DFT results

DFT (r2SCAN) gives P at the Σ3 (111)[1-10] STGB of W (bcc) (interstitial occupancy, solute areal density of 2.87×10¹⁴ cm⁻²) a nearest-neighbor P-W distance (shortest) of 2.29 Å, a Bader charge on the phosphorus solute of -1.08 e and an expansion normal to the boundary relative to the clean boundary of 0.23 Å.